## orthorhombic carbon diselenide (Cmce)
optB88-vdW results
E_form: 0.7 eV/atom

## monoclinic magnesium tungsten selenide MgWSe4 (P2/c)
LDA results
remark: doubtful: it includes the strain energy of another functional's geometry
E_form: -0.4 eV/atom

## triclinic CuCoCl3I (P1)
optB88-vdW results
remark: doubtful: it includes the strain energy of another functional's geometry
E_form: -0.7 eV/atom

## orthorhombic titanium platinum boride Ti3PtB4 (Pmmm)
PET-OMat-S (machine-learned potential) results
E_form: -1.0 eV/atom

## tetragonal intermetallic Pt4Ag3Sn (I4/mmm)
r2SCAN+rVV10 results
E_form: -0.2 eV/atom

## orthorhombic intermetallic LuMnRh2 (Pmmm)
MS0 results
remark: doubtful: it includes the strain energy of another functional's geometry
E_form: -0.7 eV/atom

## KLaZr2O6 (C2/m)
SevenNet-l3i5+D3(BJ) (machine-learned potential) results
E_form: -3.1 eV/atom

## rhombohedral InGa5BN7 (R3m)
PET-OMAD-S (machine-learned potential) results
E_form: -0.4 eV/atom

## tetragonal In4GeTe3 (I4/mmm)
HSE06 results
remark: doubtful: it includes the strain energy of another functional's geometry
E_form: -0.2 eV/atom

## Al8NAs4Sb3 (R3m)
r2SCAN results
E_form: -0.4 eV/atom

## monoclinic lithium lutetium niobium oxide LiLu2NbO6 (P21/c)
WC results
remark: doubtful: it includes the strain energy of another functional's geometry
E_form: -3.3 eV/atom

## orthorhombic cesium thallium copper iodide CsTlCu2I4 (I222)
SCAN results
remark: doubtful: it includes the strain energy of another functional's geometry
E_form: -0.8 eV/atom